Calculated properties

Compound, Space group, Case, Theory, Remark, Result
Si0.75Ge0.25(001) channel strained to Si with HfO2/SiO2 as gate dielectric, -, O atom (bonded to 2 Si at 1.62 to 1.69 Å with an angle of 140°; 3.4 Å from the defect's centre; 1.0 Å into the amorphous SiO2 from the Si0.75Ge0.25/SiO2 interface at the channel's upper face) at a Si dangling bond (backed by two Si and one Ge) (charge -1; 0.1 Å into the Si0.75Ge0.25 from the Si0.75Ge0.25/SiO2 interface at the channel's upper face) in a stack, HSE06 ΔSCF, atoms' shifts narrowly missed their lab check; one small model of the interface; the alloy is an ordered stand-in, "O 1s XPS peak shift on the binding-energy scale, measured from the mean position inside the defect-free amorphous SiO2 covering the top of the channel -1.22 eV"
interstitial Mo in amorphous La2O3, -, Fermi level at mid-gap, r2SCAN+rVV10 on r2SCAN geometries, not checked against measurements; a learned potential made the glass, minimum-energy charge state q 5 e
ZnO, -, "migration of the Si_Zn–v_Zn pair, path: the lowest for long-range travel within one plane, charge 0", r2SCAN, a rival form or path lies close; not checked against measurements, "minimum eigenvalue of ΔPij = Pij(saddle) − ⟨Pij(ground state)⟩, averaged over orientations, P being the elastic dipole tensor (positive for expansion) -8.2 eV; middle eigenvalue of ΔP = P_saddle − ⟨P_ground state⟩, with ⟨ ⟩ the average over orientations (positive for lattice expansion) -1.4 eV; largest principal value of the saddle-point elastic dipole tensor relative to the orientationally averaged ground-state dipole tensor (positive for lattice expansion) 1.1 eV"
amorphous phase of In-Ga-Zn-O with 1:1:4 cation stoichiometry, -, "O atom (bonded to 4 Zn; 3.19 Å from the defect) at an O vacancy (charge 0; the missing O was bonded to 4 Zn; nearest metals Zn at 1.5 Å, Zn at 1.8 Å, Zn at 1.9 Å, Zn at 2.8 Å and Zn at 3.3 Å)", r2SCAN, such values missed their lab check; a learned potential made the glass, electric quadrupole coupling constant C_Q of the O-17 nucleus 3.71 MHz; electric field gradient asymmetry parameter 0.80
rhombohedral BaTiO3, -, point defect Ar_i, r2SCAN, the spin is unsure; a lower state may be missing; the guest may have taken a host atom's site, number of unpaired spins in charge state +3 1; number of unpaired spins in charge state +2 0.0; number of unpaired spins in charge state 0 0.0; μ_Ar in the PAW sphere at defect charge state q = +3 0.00 μB
CsCl-type RuAl, -, point defect Sn_Ru, RPBE, not checked against measurements, relaxation volume 9.2 Å^3; slope of the defect formation energy versus biaxial strain in the (001) plane (tensile positive) -118 meV/%; strain derivative of the defect formation energy under uniaxial tension along [100] -40 meV/%
HfSiO4, I41/amd, "vacancy of Hf, charge -3, spin 1/2, about Cs symmetry, nucleus: Hf with 8 O at 2.08 to 2.30 Å, 4.23 Å from the atom with the most spin", HSE06, this charge is never the stable one; the isotropic part lacks core polarization, Hf-177 isotropic HFCC -1.36 MHz; ¹⁷⁷Hf anisotropic hyperfine parameter b (A∥ = a + 2b) 0.14 MHz
CH2N(ads) → HCN(ads) + H(ads) on HfN(100) with mixed Hf/N termination, -, -, harmonic transition-state theory on r2SCAN+rVV10//rev-vdW-DF2, the same calculation in rev-vdW-DF2 missed its lab check on barriers; the program warned about an electronic state, "base-10 logarithm of the forward reaction rate constant in s⁻¹ at 200 °C 8.7; base-10 logarithm of the forward reaction rate constant in s⁻¹ at 300 °C 9.1; base-10 logarithm of the forward reaction rate constant in s⁻¹ at 400 °C 9.5; log10 kb (s⁻¹ per site, unit coverages) at 300 °C 5.7"
gas-phase dissociation AlMe2(StBu) → AlMe(StBu) + CH3, -, -, PBE0-D3(BJ)//ωB97X-D3(BJ), not checked against measurements, bond dissociation energy (BDE) at 0 K 3.31 eV
gas-phase dissociative electron attachment e⁻ + MoCp(NH2) → MoCp⁻ + NH2, -, -, B2GP-PLYP-D3(BJ)//ωB97X-D3(BJ), not checked against measurements, thermodynamic threshold (T = 0 K) 3.47 eV
amorphous phase of In-Ga-Zn-O with 5:1:3 cation stoichiometry, -, "O atom (of a hydroxyl; neighbours In at 2.16 Å (which has 6 O), In at 2.17 Å (6 O), In at 2.38 Å (5 O); H at 1.003 Å; 1.0 Å from the defect) at interstitial H (charge +1; as a hydroxyl; nearest metals Zn at 2.4 Å, In at 2.7 Å, In at 2.9 Å, In at 2.9 Å and In at 2.9 Å)", HSE06 on r2SCAN geometries, such values missed their lab check; a learned potential made the glass; includes a lasting rearrangement of the glass, electric quadrupole coupling constant C_Q of the O-17 nucleus -4.42 MHz; electric field gradient asymmetry parameter 0.69
amorphous phase of In-Ga-Zn-O with 3:2:1 cation stoichiometry, -, "Ga atom (bonded to 4 O; to 5 O without the defect; 2.38 Å from the defect) at an O vacancy holding one H (charge +1; as H on metal; the missing O was bonded to 2 In and 2 Ga; nearest metals Ga at 2.1 Å, In at 2.2 Å, In at 2.2 Å, Ga at 2.4 Å and In at 3.5 Å)", HSE06 on r2SCAN geometries, such values missed their lab check; a learned potential made the glass, C_Q(⁷¹Ga) 27.9 MHz
gas-phase reaction ZnMeCl → ZnMe + Cl, -, -, PBE0-D3(BJ), -, DH_298 (bond dissociation enthalpy) 450.3 kJ/mol; reaction entropy at a temperature of 298 K and a pressure of 1 bar 130 J/(mol K)
pair of neutral Nb and Lu atoms in vacuum, -, "lowest electronic state found, relative to the separate atoms", scalar-relativistic ωB97M-V, not checked against measurements, interatomic potential energy U(r) at r = 0.35 Å 9789.5 eV; interatomic potential energy U(r) at r = 0.4 Å 6704.3 eV; interatomic potential energy U(r) at r = 0.45 Å 4712.5 eV; interatomic potential energy U(r) at r = 0.5 Å 3332.6 eV; interatomic potential energy U(r) at r = 0.6 Å 1732.5 eV; interatomic potential energy U(r) at r = 0.7 Å 977.4 eV
"otherwise H-covered Si(001)-2×1, with its top layer of Ge", -, "band of the symmetric stretch of H bonded to B and Ge (mixed with the antisymmetric stretch of H bonded to B and Ge; one mode per cell) at the reacting site after the step B2H6(g) → BH3* + BH3(g) (at the two atoms of one dimer (bare Ge and bare Ge)), 2.4 nm² cell", r2SCAN+rVV10, "not checked against measurements; this method's intensities are noisy on Si and Ge, and weak ones by twofold or more; the product may have lower forms", IR intensity per cell with the field normal to the surface 8.3 km/mol
monoclinic HfO2, P21/c, "point defect S_O, threefold O site, neutral, S relaxed off the site", HSE06, -, on-site IFC of S (softest axis) 6.8 eV/Å²; on-site IFC of S (intermediate axis) 13.0 eV/Å²; S self-force constant along the stiffest principal axis 32.3 eV/Å²
amorphous phase of In-Ga-Zn-O with 2:1:1 cation stoichiometry, -, "In atom (bonded to 5 O; 2.51 Å from the defect) at an O vacancy (charge 0; the missing O was bonded to 2 In and 2 Zn; nearest metals Zn at 1.6 Å, Zn at 1.9 Å, In at 2.1 Å, In at 2.5 Å and Ga at 3.4 Å)", HSE06 on r2SCAN geometries, "such values missed their lab check, which had only other elements; a learned potential made the glass", ¹¹⁵In quadrupolar coupling constant C_Q -164 MHz
unsupported 6-cation-layer (100) slab cleaved from ferroelectric o-Hf0.5Zr0.5O2 (Pca21), -, "polar axis c, Hf and Zr in alternate planes, 1×2 cell, bare, doped with 2 N for O and 1 O vacancy per 51 Å² cell, dopants in the outermost cation layer at the face with the lower vacuum level before doping", one-shot HSE06 on r2SCAN+rVV10 orbitals and geometries, the same calculation in r2SCAN+rVV10 missed its lab check; the doped film is only metastable; the doped film is only metastable with the dopants in the middle, dopant E_seg vs. mid-film position (favorable if negative) -0.478 eV per N
"thermal ALD of NiSi on Ni/Si-terminated NiSi(111) from NiCl2, then SiCl4, then H2", -, "doses: 10 Pa for 2 s then 100 Pa for 10 s then 100 Pa for 10 s, with 5 s purges", a mean-field microkinetic model on RPBE//rev-vdW-DF2 (worse than guessing on published processes), "this model missed its lab check; growth from the precursor alone may be false; self-limited growth, off the film's composition; not yet steady", net areal density of Ni atoms added per cycle at 100 °C 0.38 atoms/nm²; net areal density of Si atoms added per cycle at 100 °C 0.00 atoms/nm²
"unsupported w-AlN(10-10) film (P6_3mc, 4 cation layers)", -, bare, r2SCAN+rVV10, not checked against measurements, γ_surf (mean of both faces) 2.6 J m⁻²; energy above the bulk wurtzite phase (P63mc) 634.4 meV per cation; absolute vacuum-level difference between the two surfaces 0.01 eV
pair of neutral Li and Os atoms in vacuum, -, "lowest electronic state found, relative to the separate atoms", scalar-relativistic MP2, not checked against measurements, interatomic potential energy U(r) at r = 0.125 Å 9473.2 eV; interatomic potential energy U(r) at r = 0.15 Å 6738.2 eV; interatomic potential energy U(r) at r = 0.2 Å 3715.5 eV; interatomic potential energy U(r) at r = 0.25 Å 2257.6 eV; interatomic potential energy U(r) at r = 0.3 Å 1476.3 eV; interatomic potential energy U(r) at r = 0.35 Å 1009.4 eV
EtSH adsorbed on bare rutile TiO2(110), -, "coverage 0.87 per nm², intact", rev-vdW-DF2//r2SCAN+rVV10, not checked against measurements; depends on the slab's thickness, adsorption energy (negative if bound) -1.06 eV
an isolated pair of neutral La atoms, -, lowest electronic state found, scalar-relativistic r2SCAN, -, E_HOMO at R = 0.8 Å -4.50 eV; E_HOMO at R = 0.9 Å -3.67 eV; E_HOMO at R = 1 Å -2.30 eV; E_HOMO at R = 1.1 Å -2.38 eV; E_HOMO at R = 1.2 Å -2.23 eV; E_HOMO at R = 1.3 Å -3.01 eV
otherwise clean Si(001)-(2×1) with one subsurface C atom directly below the reaction site, -, "reaction Cl* + H* → HCl(g) (recombinative desorption) at neighbouring atoms of two dimers in one row (Si-Cl and Si-H), 2.36 nm² cell", r2SCAN+rVV10, "not checked against measurements; a bare dimer is flat rather than buckled in some state; a state with two lone dangling bonds may have a lower, spin-polarized form", ΔE_rxn (separated products) 3.15 eV; energy of reaction to the adsorbed products (desorption not included) 2.85 eV; energy needed to release the adsorbed product into the gas phase 0.30 eV
amorphous Al2O3 on an amorphous InGaZn4O7 substrate, -, O atom (bonded to 3 Al at 1.79 to 1.87 Å; 2.1 Å from the defect's centre; 2.0 Å into the amorphous Al2O3 from the interface) at an O vacancy with added 2 H (charge +2; 1.2 Å into the amorphous Al2O3 from the interface) in a stack, HSE06 ΔSCF, atoms' shifts narrowly missed their lab check; one small model of the interface; includes a wider rearrangement of the stack; includes this model's interface dipole, ΔBE(O 1s) vs. the interior mean of defect-free amorphous InGaZn4O7 0.89 eV
gaseous YCl2(SMe)⁺, -, "doublet, cation of: dichloro(methanethiolato)yttrium", ωB97X-D3(BJ), -, energy of zero-point vibrations 1.099 eV; lowest normal-mode frequency (harmonic) 36 cm-1; highest harmonic vibrational frequency 3203 cm-1
non-polar orthorhombic Hf0.5Zr0.5O2 (space group Pbcn) doped with 12.5 cat.% Sn, -, "stress-free, one quasi-random Hf14Zr14Sn4O64 cell", r2SCAN+rVV10, not checked against measurements, "energy difference from the polar Pca2_1 phase, E − E(Pca2_1) 38.9 meV per formula unit"
slab of hexagonal wurtzite AlN(0001) in contact on both sides with the Zr-terminated surface of short-circuited ZrB2(0001) electrodes, -, "8 cation planes thick, AlB2-type ZrB2 strained to fit the film, abrupt single-domain model, planes counted from the interface that the polarization points away from", r2SCAN+rVV10, not checked against measurements, mean net Bader charge on the cations of cation layer 7 2.40 e; mean net Bader charge on the cations of cation layer 8 1.48 e
beta-Si3N4, P63/m, "point defect Bi_Si, net spin 0 μB at charge +1 and 1 μB at charge 0", r2SCAN + one-dimensional multiphonon theory with HSE06 coupling, "one charge is never the lowest (negative U); such values missed their lab check badly, and real capture can be far faster", hole capture cross section by direct multiphonon emission at 300 K for the defect in charge state 0 2e-17 cm²
bare Mo(110) surface, -, "reaction C5H9O* → C4H9* + CO* at a full inhibitor layer of pivalic acid (bound by tBuCOOH → C5H9O* + O* + ½ H2; 2.6 per nm²), 1.54 nm² cell", transition-state theory on r2SCAN+rVV10, this method missed its lab check on layers' densities and losses; the products may lie far above their lowest places, log10 of the rate constant of the reverse reaction in s⁻¹ at 250 °C 12.9
the product complex of the gas-phase reaction RuCp2 + SiH(OSiH3)3 → RuHCp + Si(OSiH3)3(cyclo[CHCHCHCHCH]), -, singlet; second reactant: a molecular model of a hydride; surface modeled: silica, r2SCAN-D4//ωB97X-D3(BJ), not checked against measurements, H − H(separated reactants) at 298 K 42.4 kJ/mol
"O-covered TiN(111) (1 ML O in the sites the next N layer would occupy), 1/3 of the O carrying H", -, "reaction Mo(cht)(CO)3 → Mo(cht)(CO)2* + CO (Mo(cht)(CO)3 = tricarbonyl(cycloheptatriene)molybdenum), 0.93 nm² cell, gas at 10 Pa", transition-state theory on optB88-vdW//r2SCAN+rVV10, r2SCAN+rVV10 missed its lab check on sticking probabilities; a higher saddle may lie on the way, "log₁₀ of the net reaction rate per surface site (s⁻¹) at 150 °C, side reactions ignored -8.7; log₁₀ of the net reaction rate per surface site (s⁻¹) at 250 °C, side reactions ignored -7.4; log₁₀ of the net reaction rate per surface site (s⁻¹) at 350 °C, side reactions ignored -6.4; log₁₀ of the net reaction rate per surface site (s⁻¹) at 450 °C, side reactions ignored -5.7"